Calculations on AgSnBi [No. 107] with r2SCAN+D3(BJ)-ATM yield an average volume per atom of 24.9 A^3/atom.